compound, case, theory, remark, result
amorphous HfO2 surface bearing 6.7 OH groups per nm², "reaction O-[C3H9Si]* + ZrCl4 → O-ZrCl3* + [C3H9Si]Cl at a full inhibitor layer of (dimethylamino)trimethylsilane (bound by SiMe3(NMe2) + H* → SiC3H9* + C2H7N; 2.5 per nm²), at a gas pressure of 10 Pa, in a 1.19 nm² simulation cell", transition-state theory on optB88-vdW//r²SCAN+rVV10, not checked against measurements; one patch of a glass that a learned potential made; with estimated vibrations, "log10 of the net turnover frequency in s⁻¹ at 150 °C, neglecting competing reactions -2.0; log10 of the net turnover frequency in s⁻¹ at 250 °C, neglecting competing reactions -1.9; log10 of the net turnover frequency in s⁻¹ at 350 °C, neglecting competing reactions -1.8"
clean TiN(100) surface, "reaction [C4H10O3P]* + Mo(CO)6 → [C4H10O3P]Mo(CO)5* + CO at a full inhibitor layer of butylphosphonic acid (bound by BuPO3H2 → PC4H10O3* + ½ H2; 5.6 per nm²), at a gas pressure of 10 Pa, in a 1.78 nm² simulation cell", transition-state theory on rev-vdW-DF2//r²SCAN+rVV10, "not checked against measurements; from a constrained structure, not a true saddle; the final products' energy is unknown; with estimated vibrations", "log10 of the net turnover frequency in s⁻¹ at 150 °C, neglecting competing reactions -90.3; log10 of the net turnover frequency in s⁻¹ at 250 °C, neglecting competing reactions -73.4; log10 of the net turnover frequency in s⁻¹ at 350 °C, neglecting competing reactions -61.9"
amorphous SiO2 surface bearing 4.1 OH groups per nm², "reaction O-[C3H9Si]* + Mo(MeCp)(CO)2(NO) → O-Mo(CO)2(NO)* + [C3H9Si]MeCp (Mo(MeCp)(CO)2(NO) = dicarbonyl(methylcyclopentadienyl)(nitrosyl)molybdenum) at a full inhibitor layer of (dimethylamino)trimethylsilane (bound by SiMe3(NMe2) + H* → SiC3H9* + C2H7N; 2.8 per nm²), less one molecule per cell,, at a gas pressure of 10 Pa, in a 1.45 nm² simulation cell", transition-state theory on rev-vdW-DF2//r²SCAN+rVV10, not checked against measurements; a higher saddle may lie on the way; an unconfirmed saddle; one patch of a glass that a learned potential made; the slab has a lower form; with estimated vibrations, log10 of the rate constant from the adsorbed state in s⁻¹ at 250 °C -23.2
bare Ru(0001) slab, "reaction [C3H5O]* + HfCl4 → Cl* + [C3H5O]HfCl3* at a full inhibitor layer of acetone (bound by acetone → C3H5O* + ½ H2; 4.4 per nm²), at a gas pressure of 10 Pa, in a 1.57 nm² simulation cell", transition-state theory on rev-vdW-DF2//r²SCAN+rVV10, "not checked against measurements; from a constrained structure, not a true saddle; the top may be a constrained point on the way into the layer; with estimated vibrations", log10 of the rate constant from the adsorbed state in s⁻¹ at 250 °C 8.7
(110)-oriented W with a (2×1) superstructure of O in threefold hollows (one O per two surface W atoms), "reaction [C6H6N]* + HfCl4 → Cl* + [C6H6N]HfCl3* at a full inhibitor layer of aniline (bound by aniline → C6H6N* + ½ H2; 3.5 per nm²), less one molecule per cell,, surface cell area 1.70 nm²", optB88-vdW//r²SCAN+rVV10, "not checked against measurements; from a constrained structure, not a true saddle", TS energy relative to separated reactants -0.54 eV; surface reaction barrier starting from the adsorbed state 0.34 eV
bare Cu(111) slab, "bis(ethylcyclopentadienyl)ruthenium adsorbed on a full inhibitor layer of 1,2,4-triazole (bound by triazole → C2H2N3* + ½ H2; 5.4 per nm²), surface cell area 1.48 nm²", optB88-vdW//r²SCAN+rVV10, not checked against measurements, "adsorption energy for molecular (undissociated) adsorption, negative if favourable -1.09 eV"
amorphous Al2O3 surface bearing 7.2 OH groups per nm², "reaction O-[C3H9Si]* + InCp → O-In* + [C3H9Si]C5H5 (InCp = (cyclopentadienyl)indium) at a full inhibitor layer of (dimethylamino)trimethylsilane (bound by SiMe3(NMe2) + H* → SiC3H9* + C2H7N; 2.7 per nm²), less one molecule per cell,, at a gas pressure of 10 Pa, in a 1.11 nm² simulation cell", transition-state theory on rev-vdW-DF2//r²SCAN+rVV10, not checked against measurements; one patch of a glass that a learned potential made; the slab has a lower form; with estimated vibrations, log10 of the rate constant from the adsorbed state in s⁻¹ at 250 °C -9.6
"amorphous MoO3 surface bearing 4.1 OH groups per square nanometer, a model of the native oxide on Mo metal", "reaction Hf(MeCp)2Me2 → HfC13H17* + CH3* (Hf(MeCp)2Me2 = dimethylbis(methylcyclopentadienyl)hafnium), surface cell area 1.46 nm²", HSE06-D3(BJ)//r²SCAN+rVV10, r2SCAN+rVV10 missed its lab check on barriers; a higher saddle may lie on the way; a spin crossing wasn't calculated; its electronic state is in doubt; one patch of a glass that a learned potential made; the path was followed in a higher electronic state, surface reaction barrier starting from the adsorbed state 0.43 eV; TS energy relative to separated reactants -0.52 eV